Computed values

At the r2SCAN+rVV10 level, ordered NiSe0.5S0.5 [No. 187] shows a net spin moment of 0.00 Bohr magnetons per atom.
According to r2SCAN+U+rVV10, CoSbF6 [No. 148] has a net spin moment of 0.00 Bohr magnetons per atom.
At the r2SCAN level, epsilon-Cu3Sn [Pmmn] shows a net spin moment of 0.00 Bohr magnetons per atom.
According to r2SCAN, InMnSi [No. 2] (remark: the magnetic order is undecided) has a net spin moment of 0.70 Bohr magnetons per atom.
According to r2SCAN, YSm2LiTe5 [No. 13] (remark: 4f moments left out) has a net spin moment of 0.00 Bohr magnetons per atom.
At the HSE06+D3 level, HgCdSe2 [I-42d] shows a net spin moment of 0.00 Bohr magnetons per atom.
According to r2SCAN+U+rVV10, ε-FeO(OH) [Pmn21] has a net spin moment of 0.00 Bohr magnetons per atom.
According to r2SCAN+rVV10, ordered InAs0.75P0.25 [No. 215] has a net spin moment of 0.00 Bohr magnetons per atom.
At the r2SCAN+rVV10 level, CuAgSF6 [No. 1] shows a net spin moment of 0.00 Bohr magnetons per atom.
At the r2SCAN level, Ca3ScAlSb4 [Cc] shows a net spin moment of 0.00 Bohr magnetons per atom.
According to r2SCAN+rVV10, Ta2MnMgSe6 [No. 166] (remark: the magnetic order is undecided) has a net spin moment of 0.30 Bohr magnetons per atom.
According to r2SCAN+rVV10, Sn2AlCuO6 [No. 7] has a net spin moment of 0.01 Bohr magnetons per atom.
According to r2SCAN+U, CuMnC2O6 [No. 14] (remark: the magnetic order is undecided) has a net spin moment of 0.00 Bohr magnetons per atom.
At the r2SCAN level, WSnSr2O6 [No. 4] shows a net spin moment of 0.00 Bohr magnetons per atom.
At the r2SCAN+rVV10 level, GaBi2AgO5 [No. 14] shows a net spin moment of 0.00 Bohr magnetons per atom.
According to r2SCAN+rVV10, GaSnSb [P63mc] has a net spin moment of 0.00 Bohr magnetons per atom.
At the r2SCAN+rVV10 level, ordered Cs3Te0.5S0.5 [No. 44] shows a net spin moment of 0.00 Bohr magnetons per atom.
According to r2SCAN+rVV10, HfMg2As [No. 164] has a net spin moment of 0.00 Bohr magnetons per atom.
At the r2SCAN level, ZrLuCN [No. 160] shows a net spin moment of 0.00 Bohr magnetons per atom.
According to r2SCAN, Th2HfO6 [P-3m1] has a net spin moment of 0.00 Bohr magnetons per atom.
According to r2SCAN+U, Cd3CuO4 [No. 6] (remark: the magnetic order is undecided) has a net spin moment of 0.12 Bohr magnetons per atom.
At the r2SCAN level, TaSr4P [No. 164] shows a net spin moment of 0.04 Bohr magnetons per atom.
According to r2SCAN, KBa2Nb2MoO9 [P-3m1] has a net spin moment of 0.00 Bohr magnetons per atom.
According to r2SCAN+rVV10, TaOsMg2K4O6F6 [No. 139] has a net spin moment of 0.00 Bohr magnetons per atom.
At the r2SCAN level, MnTi6Ge [No. 187] shows a net spin moment of 0.00 Bohr magnetons per atom.
According to HSE06, Al5Ni3Be4O16 [No. 2] (remark: the magnetic order is undecided) has a net spin moment of 0.11 Bohr magnetons per atom.
According to r2SCAN+rVV10, PtPdNa4Te4 [No. 26] has a net spin moment of 0.00 Bohr magnetons per atom.
According to r2SCAN+rVV10, Zr2P4O11F6 [No. 12] has a net spin moment of 0.00 Bohr magnetons per atom.
According to r2SCAN+rVV10, ReCd4Na5O10 [No. 12] has a net spin moment of 0.00 Bohr magnetons per atom.
At the r2SCAN+rVV10 level, NbSbSe4 [No. 13] shows a net spin moment of 0.00 Bohr magnetons per atom.
At the r2SCAN level, Cu2Fe4YCa2Ge6 [No. 139] (remark: the magnetic order is undecided) shows a net spin moment of 0.70 Bohr magnetons per atom.
At the r2SCAN+rVV10 level, Zn3NiTe5 [Cmcm] (remark: the magnetic order is undecided) shows a net spin moment of 0.04 Bohr magnetons per atom.